β-Si3N4, Hg substitutional on Si (Hg(Si)), total magnetic moment 2 μB for q = 0 and 1 μB for q = -1
functional: HISS
remark: such values missed their lab check
vertical photoluminescence energy for electron capture at charge 0: 4.53 eV
vertical optical transition energy for electron ionization at q = -1: 6.04 eV
vertical emission energy for radiative hole capture at charge state -1: 0.59 eV
vertical hole photoionization energy of the defect in charge state 0: 2.10 eV